{"compound": "2H-LiNbS2", "space_group": "P63/mmc", "system": "(11-20) surface, 8.3 Å film", "method": "DFT (PBEsol)", "VBM depth below vacuum [eV]": 4.09}
{"compound": "Li2ClF", "space_group": "P4/mmm", "system": "(110) facet, slab thickness = 7.1 Å", "method": "DFT-LDA", "EA [eV]": 1.32}
{"compound": "PbSb2Te4", "space_group": "R-3m", "system": "sheet, 2 layers", "method": "HSE06 hybrid DFT", "calculated smallest valence-to-conduction band gap at the same k-point [eV]": 0.645}
{"compound": "MgCd2Zn3O6", "space_group": "P31m", "system": "(10-10) surface, 15.3 Å film", "method": "MACE-MPA-0 (machine-learned potential)", "surface energy γ [J m⁻²]": 0.69}
{"compound": "ordered Ta0.5Nb0.5N", "space_group": "P-6m2", "system": "neutral vacancy on the Ta sublattice, 32-atom simulation cell, with respect to the elemental phases", "method": "DFT (PBE)", "formation enthalpy [eV]": 3.53}
{"compound": "CaZn2As2", "space_group": "P-3m1", "method": "revPBE+D3(BJ)", "calculated electronic band gap [eV]": 0.74}
{"compound": "CrMoO6", "space_group": "P4cc", "method": "DFT (PBEsol)", "formation energy from the elements [eV/atom]": -1.76}
{"compound": "VCl3", "space_group": "R-3", "system": "nanosheet, 1-layer", "method": "PBE+D3(BJ)", "work function Φ [eV]": 5.83}